Compound, Space group, System, Theory, Result
niobium molybdenum magnesium carbide (NbMoMgC), No. 164, -, DFT (r2SCAN), electronic density of states near the Fermi level (within about 0.2 eV) 0.613 states/eV per atom
CsRbNbCl₄Br₂, No. 119, uniaxially strained by +3% along [001], DFT (r2SCAN), electronic density of states near the Fermi level (within about 0.2 eV) 1.208 states/eV per atom; energy relative to the unstrained structure 0.962 meV/atom; uniaxial stress σ (positive in tension) 0.397 GPa
In₃GaNAs₃, No. 160, 8 GPa, DFT (r2SCAN), electronic density of states near the Fermi level (within about 0.2 eV) 0.110 states/eV per atom
intermetallic MnCuZn₆, No. 123, +2% (001) biaxial strain, DFT-PBEsol, "electronic density of states near the Fermi level (within about 0.2 eV) 0.330 states/eV per atom; spin polarization near the Fermi level -20.09 %; largest on-site spin moment 2.983 μB; energy relative to the unstrained structure 2.641 meV/atom; average in-plane normal stress (+ tensile, − compressive) 1.566 GPa"